First-principles data

| compound | case | theory | remark | result |
|---|---|---|---|---|
| gaseous Cr(CO)4(PF3) | name: tetracarbonyl(trifluorophosphine)chromium | ωB97M-V//ωB97X-D3(BJ) | a ground state's spin is unsure | change in the cation's energy on relaxing from the neutral's geometry -0.52 eV |
| gaseous BMe2(hfac) | name: (hexafluoroacetylacetonato)dimethylborane | ωB97M-V//ωB97X-D3(BJ) | - | change in the cation's energy on relaxing from the neutral's geometry -0.72 eV; change in the anion's energy on relaxing from the neutral's geometry -0.46 eV |